First-principles data

compound & symmetry & theory & result \\
\hline
IrC & P6_3/mmc & DFT-HSE06 & density of states within about 0.2 eV of the Fermi level 0.449 states/eV per atom; mean Fermi velocity 4.555 10⁵ m/s \\
HfPt6Ga & P4/mmm & WC & density of states within about 0.2 eV of the Fermi level 0.535 states/eV per atom \\